Formula; System; Functional; Remark; Result
C2H2 adsorbed on clean cubic TaN(100) (distorted); molecular adsorption, coverage 0.65 nm⁻²; r²SCAN+rVV10; "the thin slab distorts; the surface is metastable, as it has a lower form; a bond of the surface opens; some Bader basins are ill defined"; net charge of the adsorbed species by Bader partitioning -0.56 e
bare amorphous InGaZnO4; "surface Ga atom (bonded to 4 O, and to Cl of the adsorbate; 2.1 Å below the adsorbate-free surface's top heavy atom) beside intact adsorbed TiCl4, coverage 0.86 per nm²"; r²SCAN on r²SCAN+rVV10 geometries; one small patch, and a learned potential made the glass; "ground-state q_Bader(Ga) 1.92 e; Bader charge on Ga in the core-hole state, including the charge of the hole 2.28 e"
lone gold adatom on suspended monolayer 1H-MoS2 with one Mo and three of its coordinating S atoms missing, cut from the upper surface; at the site of strongest binding; r²SCAN+rVV10; -; "z (mid-plane of the sheet = 0) -0.25 Å; Bader charge on the Au atom -0.10 e; μ_Au (Hirshfeld) 0.01 μ_B; total spin moment of the cell 1 μ_B; r_min(Au–S) 2.33 Å; r_min(Au–Mo) 2.88 Å"
O_N at the 180° domain wall parallel to (21-30) in hexagonal wurtzite AlN; IDB*, kink density 1 per 2.5 cells, wall displacement via kink migration, charge +1, wall coverage one defect per 123 Å²; PBEsol on r²SCAN+rVV10 geometries; not checked against measurements; intrinsic domain-wall motion barrier (no defect) for the same wall area 1.397 eV